First-principles data

1. BeCd2O3 in Cmc21, (110) surface, 10.0 Å film: SG4 (remark: doubtful: it includes the strain energy of another functional's geometry) surface energy per unit area 1.73 J m⁻²
2. NbNiPZr(010) surface in No. 11, d_slab = 3.6 Å: r²SCAN+rVV10 surface energy per unit area 2.54 J m⁻²
3. Pd2SnY(10-10) surface in No. 194, d_slab = 3.9 Å: PBEsol surface energy per unit area 1.68 J m⁻²
4. RhTa4(110) surface in No. 87, d_slab = 15.1 Å: HSE12+SOC (remark: doubtful: it includes the strain energy of another functional's geometry) surface energy per unit area 3.68 J m⁻²
5. Pb3STe3Zn(110) surface in No. 38, d_slab = 10.3 Å: r²SCAN surface energy per unit area 0.35 J m⁻²
6. TiMo3 in Cmmm, (010) surface, 6.7 Å film: HSE06 (remark: doubtful: it includes the strain energy of another functional's geometry) surface energy per unit area 3.02 J m⁻²
7. GaNi2Sc3(110) surface in No. 123, d_slab = 6.7 Å: BEEF-vdW (remark: doubtful: it includes the strain energy of another functional's geometry) surface energy per unit area 1.33 J m⁻²
8. Y2ScZr3N6 in C2/m, (010) surface, 14.7 Å film: LDA (remark: doubtful: it includes the strain energy of another functional's geometry) surface energy per unit area 2.78 J m⁻²